Calculated properties

According to HSE06, Y$_3$ZrO (space group Pm$\bar{3}$m) has an electronic DOS in a window of about ±0.2 eV centered on the Fermi energy of 0.893 states/eV per atom.